Simulation summary

When the initial uptake of bis(ethylcyclopentadienyl)ruthenium after the inhibitor acetylacetone (enol) (100 Pa; a full layer wherever it stays) on clean Ru(0001) vs. a-Si3N4, σ(NH2) = 4.3 nm⁻², σ(NH) = 4.3 nm⁻² (precursor partial pressure 10 Pa) is calculated with transition-state theory on r2SCAN+rVV10 (no better than guessing on published processes) (remark: this method missed its lab check on sticking probabilities; first steps on ideal surfaces, not a film's selectivity; one patch of a glass that a learned potential made; the slab has a lower form; this approach missed its lab check on selectivity; uptake on Ru(0001) is rough; uptake on Si3N4 is rough), the log10 of the relative uptake rate on Ru(0001) versus Si3N4 at 150 °C is 21.0, the log10 of the relative uptake rate on Ru(0001) versus Si3N4 at 250 °C is 16.9 and the log10 of the relative uptake rate on Ru(0001) versus Si3N4 at 350 °C is 14.2.